DFT results

rev-vdW-DF2//r²SCAN+rVV10 run on amorphous SiO2 with 4.1 OH per nm², carrying the product of O-H* + RuCpEt(CO)2 → O-Ru(C5H5)(CO)2* + C2H6, reaction Ru(C5H5)(CO)2* + H2 → RuH(CO)2* + CpH, slab cell with a surface area of 1.45 nm² (remark: not checked against measurements; one patch of a glass that a learned potential made; other bonds change too; the precursor's own reaction is doubtful; the slab has a lower form) finished: reaction energy (from the separated reactants to the adsorbed products) = 1.04 eV, desorption energy of the gaseous product = 0.33 eV
ωB97X-D3(BJ) run on gaseous Nb(OH)3⁻, doublet, anion of: trihydroxoniobium finished: Hirshfeld charge on the Nb atom = 0.07 e, least positive Hirshfeld charge on one hydroxo ligand = -0.38 e, most positive Hirshfeld charge on one hydroxo ligand = -0.31 e, Hirshfeld spin population on the Nb atom = 0.94, lowest Hirshfeld spin population on one hydroxo ligand = 0.00, highest Hirshfeld spin population on one hydroxo ligand = 0.02
r²SCAN run on wurtzite AlN doped with 16.7% Y on the cation sites, (0001) film under -3% biaxial strain, one quasirandom Al40Y8N48 supercell, lowest of the unconstrained polarization-reversal paths found, 48 f.u. reversed (remark: not checked against measurements) finished: switching barrier = 59.3 meV per formula unit
r²SCAN ΔSCF run on In-Ga-O in the amorphous phase (In:Ga at. ratio 1:1), Ga atom (neighbours O at 1.82, 1.82 and 1.97 Å; H at 1.54 Å; nearest metal Ga at 2.91 Å; 1.54 Å from the defect) at an O vacancy holding two H (charge 0; as two H on metals; the missing O was bonded to 1 In and 2 Ga; nearest metals Ga at 1.9 Å, Ga at 2.0 Å, In at 2.2 Å, In at 3.5 Å and Ga at 3.7 Å) (remark: not checked against measurements; a learned potential made the glass) finished: core-level Ga 2p binding-energy shift (relative to its element's mean in the defect-free film) = 0.04 eV
r²SCAN run on amorphous oxide with a metal composition of In:Ga:Zn = 10:1:1, O atom (bonded to 3 In at 2.07 to 2.19 Å), quenched sample no. 2, free of defects (remark: such values missed their lab check; a learned potential made the glass) finished: quadrupole coupling C_Q of ¹⁷O = 3.26 MHz, field-gradient asymmetry η = 0.64
scalar-relativistic r²SCAN run on an isolated pair of neutral K and Mn atoms, lowest electronic state found finished: energy of the next electron configuration found above the lowest (0.9 Å apart) = 0.82 eV, energy of the next electron configuration found above the lowest (1 Å apart) = 0.04 eV, energy of the next electron configuration found above the lowest (1.1 Å apart) = 0.04 eV, energy of the next electron configuration found above the lowest (1.2 Å apart) = 0.02 eV, energy of the next electron configuration found above the lowest (1.3 Å apart) = 0.23 eV, energy of the next electron configuration found above the lowest (1.4 Å apart) = 0.32 eV
r²SCAN+rVV10 run on H-covered Si(001)-2×1, strained by +3.0% in its plane, reaction H* + H* → H2(g) (recombinative desorption) at the two atoms of one dimer (Si-H and Si-H), 2.51 nm² cell finished: H-H distance at the transition state (a bond that the reaction forms) = 0.94 Å, Si-H distance at the transition state (a bond that the reaction breaks, shorter of two) = 1.70 Å, Si-H distance at the transition state (a bond that the reaction breaks, longer of two) = 2.14 Å, lower bound on the transition state's imaginary frequency = 764 cm-1
HSE06 on r²SCAN geometries run on In-Ga-O in the amorphous phase (In:Ga at. ratio 2:1), O atom (bonded to 4 In; to 3 In without the defect; 3.86 Å from the defect) at an O vacancy (charge 0; the missing O was bonded to 1 In and 2 Ga; nearest metals Ga at 2.0 Å, In at 2.1 Å, Ga at 2.3 Å, In at 2.4 Å and In at 3.2 Å) (remark: such values missed their lab check; a learned potential made the glass; the sign means little, as η is near 1) finished: quadrupole coupling C_Q of ¹⁷O = 1.65 MHz
one-shot HSE06 on r²SCAN+rVV10 orbitals and geometries run on freestanding ZrO2 membrane with (101) faces and 5 cation layers, derived from the tetragonal P42/nmc polymorph, Miller indices referred to a 3.6 × 3.6 × 5.2 Å cell, 2 H2O adsorbed per 45 Å² surface cell on each side (remark: this method missed its lab check; sensitive to the arrangement of H; the k-mesh can miss a band edge) finished: ionisation energy (from the bulk band edge, mean of both faces) = 7.69 eV
RPBE + transition-state theory with r²SCAN vibrations run on Cu adatom on Al-terminated θ-CuAl2(211), without reconstruction, thermodynamically most stable termination (remark: the same calculation in r2SCAN missed its lab check on pure metals' adatoms; a lower path may exist; this ideal face wouldn't be stable in equilibrium) finished: log10 of the defect's own diffusion coefficient in cm²/s at 300 °C (along [-111]) = -9.3
transition-state theory on r²SCAN+rVV10 run on amorphous Si3N4 with 4.3 NH2 and 4.3 NH per nm², reaction N-H* + HfCl4 → N-HfCl3* + HCl at a full inhibitor layer of CF3COOH (bound by CF3COOH + NH2* → C2O2F3* + NH3; 3.4 per nm²), less one molecule per cell,, 1.16 nm² cell, gas at 10 Pa (remark: not checked against measurements; its edge-sharing tetrahedra may be unusually reactive; one patch of a glass that a learned potential made; the slab has a lower form; with estimated vibrations) finished: log10 of the net rate per site in s⁻¹, ignoring competing reactions (150 °C) = 1.1, log10 of the net rate per site in s⁻¹, ignoring competing reactions (250 °C) = 0.6, log10 of the net rate per site in s⁻¹, ignoring competing reactions (350 °C) = 0.4
r²SCAN+rVV10 run on (01-12) surface of α-AlF3 at its hexacoordinate site, ligand transfer F* + CCl4 → Cl* + CFCl3, which hands Cl to a top Al atom (originally bonded to 6 F), A = 1.92 nm² per surface cell finished: zero-point correction to the adsorption energy before reaction = 0.03 eV, zero-point correction to the reaction energy (from the separated reactants to the separated products) = 0.02 eV
PBEsol (partly with r²SCAN force constants) + T-matrix and Boltzmann transport run on α-GaN, O_i, neutral, defect concentration 1 × 10²⁰ cm⁻³ (remark: the same calculation in r2SCAN missed its lab check; rough, as an atom is too loosely held to be harmonic) finished: mean phonon-defect scattering rate (1 THz) = 0.61 ns⁻¹, mean phonon-defect scattering rate (1.5 THz) = 4.4 ns⁻¹, mean phonon-defect scattering rate (2 THz) = 25 ns⁻¹, mean phonon-defect scattering rate (3 THz) = 140 ns⁻¹, mean phonon-defect scattering rate (4 THz) = 52 ns⁻¹, mean phonon-defect scattering rate (6 THz) = 42 ns⁻¹
r²SCAN run on a Si dangling bond (backed by two Si and one O) with added H near the interface of La-doped HfO2/SiO2 on Si(001), 0.4 Å into the Si from interface 4, the lower (001) face of Si against SiO2 (remark: one site in one model; this method missed its lab check) finished: Si-H bond length (charge state 0) = 1.485 Å, harmonic Si-H stretch wavenumber (charge state 0) = 2194 cm-1, anharmonic Si-H stretch wavenumber (charge state 0) = 2124 cm-1, harmonic Si-D stretch wavenumber (charge state 0) = 1579 cm-1, anharmonic Si-D stretch wavenumber (charge state 0) = 1542 cm-1
RPBE + defect scattering theory run on tetragonal Al3Ti (I4/mmm), Ru_Al, Al on 2b sites, Al3Ti prototype (D0_22) (remark: not checked against measurements) finished: residual resistivity in the dilute limit (averaged over directions) = 32.5 μΩ cm per at.%
r²SCAN run on substitutional N at the O site in a-InGaZnO with In:Ga:Zn = 3:1:2, on a host O site, original nearest neighbours Zn (1.93 Å), Zn (1.94 Å) and In (2.05 Å) (remark: a learned potential made the glass; not checked against measurements, and a related check on crystals missed; a single hole may be bound too weakly; one site in one model) finished: effective correlation energy U = 0.61 eV
transition-state theory on r²SCAN+rVV10 run on a-HfO2 with a surface OH coverage of 6.7 per nm², reaction BuPO3H2 → O2P(OH)Bu* + H* (by O-H scission; BuPO3H2 = butylphosphonic acid), surface cell area 1.19 nm², p = 10 Pa (remark: this method missed its lab check on sticking probabilities; a lower path may exist; one patch of a glass that a learned potential made; with estimated vibrations) finished: log10 of the prefactor of the reaction from the adsorbed state in s⁻¹ (250 °C) = 12.7, log10 of the rate constant of the reaction from the adsorbed state in s⁻¹ (250 °C) = 12.9
r²SCAN+rVV10 run on isolated TiO2(100) slab of 3 cation layers cleaved from bulk anatase (I41/amd), bare surfaces (remark: not checked against measurements; it may have no barrier to the lower form; only metastable) finished: effective coordination number in cation layer 1 (counted from the surface, mean of both faces) = 4.4, effective coordination number in cation layer 2 (counted from the surface, mean of both faces) = 5.2
r²SCAN+rVV10//rev-vdW-DF2 run on reaction RuO(tmm)* → RuO* + tmm* on Ru(10-15), tmm: trimethylenemethane (remark: this method puts whole depositions too far uphill) finished: reaction energy (each species adsorbed separately) = -0.03 eV
CCSD(T) with measured sublimation enthalpies and rev-vdW-DF2's formation energy of the solid run on reaction Ni(PF3)4(g) + SiH3CH3(g) → NiSi(s) + 4 PF3(g) + H2(g) + CH4(g) finished: reaction enthalpy at 298 K = 0.38 eV
r²SCAN+rVV10 run on atomic F adsorbed on GaAs(100)-(2×2), ending in As-S pairs, coverage 0.78 per nm² (remark: a bond of the surface opens) finished: net Bader charge on the adsorbate = -0.76 e, vacuum level shift on adsorption = 0.06 eV, magnitude of the adsorbate's Hirshfeld spin moment = 0.06 μB
optB88-vdW//rev-vdW-DF2 run on reaction NH2* + NH* → NH3* + N* on N-terminated ε-TaN(10-11) (remark: the same calculation in rev-vdW-DF2 missed its lab check) finished: activation barrier from the separately adsorbed reactants = 1.48 eV
r²SCAN run on Bi at the Σ3 (112)[1-10] symmetric tilt grain boundary in fcc Cu, one solute atom per 0.63 nm² (remark: not checked against measurements) finished: free-surface segregation energy from a substitutional site in bulk Cu (negative if bound) (solute left where the cleavage finds it) = -2.16 eV
r²SCAN-D4//ωB97X-D3(BJ) run on the gas-phase ion-pair formation e⁻ + TiF4(py) → TiF4⁻ + pyridine⁺ + e⁻, py: pyridine (remark: not checked against measurements) finished: thermochemical threshold energy at 0 K = 8.53 eV
r²SCAN+rVV10//rev-vdW-DF2 run on surface decomposition of CH3CH2CH2CH* to CH3CH2CH2C* + H* on the Si termination of CoSi2(111) (remark: not checked against measurements) finished: reaction energy (each species adsorbed separately) = 0.60 eV
ωB97M-V//r²SCAN+rVV10 run on fluorinated α-Al2O3(0001), θ(F) = 15.3 nm⁻², reaction AlI2* + F* + SiI4(g) → AlI3* + SiFI3(g) at a top Al atom (originally bonded to 3 O and 3 F), A = 1.37 nm² per surface cell (remark: not checked against measurements) finished: reaction energy of the ligand's uptake = 0.34 eV
r²SCAN ΔSCF on r²SCAN+rVV10 geometries run on p(2×1)-O/Mo(110) (0.5 ML, threefold hollow), C atom (in C4H10Al; bonded to 3 H and C; one of 2 alike) of reacted AlEt3 (split into C4H10Al (on O) and C2H5 (on Mo)), adsorbate coverage of 0.89 per nm² (remark: not checked against measurements; other products may be lower) finished: core-level C 1s binding-energy shift (relative to C bonded to 3 H and C in gaseous AlEt3, after adding the adsorbate-free surface's work function) = -1.03 eV, initial-state part of the C 1s shift (relative to C bonded to 3 H and C in gaseous AlEt3, after adding the adsorbate-free surface's work function) = 0.80 eV, final-state (screening) part of the C 1s shift (relative to C bonded to 3 H and C in gaseous AlEt3, after adding the adsorbate-free surface's work function) = -1.83 eV
GGA-PBEsol run on wurtzite GaN:Si with 6.25% cation-site substitution and 2.08% of cation sites vacant for charge compensation, stress-free, Ga44Si3N48 SQS supercell, one configuration (remark: the same calculation in r2SCAN+rVV10 missed its lab check) finished: optical permittivity perpendicular to c = 5.75, optical permittivity along c = 5.93
r²SCAN + T-matrix and Boltzmann transport run on tetragonal GeO2, Y_Ge, q = -1, defect density 1×10²⁰ cm⁻³, without phonon-carrier scattering, orientational average (remark: this method missed its lab check on dopants that give free carriers; the defect's scattering is probably a little low; rough, as an atom is too loosely held to be harmonic) finished: reduction of the lattice thermal conductivity at 300 K = 25 %, added thermal resistivity at 300 K = 6.1 m K/kW
DFT-LDA run on wurtzite AlN:Mg (18.8% of cation sites) with compensating N vacancies (6.25% of N sites), stress-free, Al39Mg9N45 SQS supercell, one configuration (remark: not checked against measurements) finished: lattice constant a = 3.160 Å, lattice constant c = 4.965 Å
r²SCAN+rVV10//rev-vdW-DF2 run on reaction CHC* → CH* + C* on Si-terminated hexagonal MoSi2(10-11) (remark: not checked against measurements) finished: reaction energy (each species adsorbed separately) = 0.13 eV
HSE06 on r²SCAN geometries run on In-Zn-O in the amorphous phase (In:Zn at. ratio 2:1), In atom (neighbours O at 2.12, 2.14, 2.15 and 2.23 Å; nearest metal Zn at 3.12 Å; 2.04 Å from the defect) with the most spin in its sphere at an O vacancy (charge +1; the missing O was bonded to 2 In and 1 Zn; nearest metals Zn at 2.0 Å, In at 2.0 Å, In at 2.0 Å, In at 3.6 Å and Zn at 3.6 Å) (remark: a learned potential made the glass; the structure isn't a minimum in HSE06; it may ionize in a larger cell; this form is never the stable one in HSE06) finished: net s spin on the atom (in its PAW sphere) = 0.153 electrons, net p spin on the atom (in its PAW sphere) = 0.088 electrons, net d spin on the atom (in its PAW sphere) = 0.003 electrons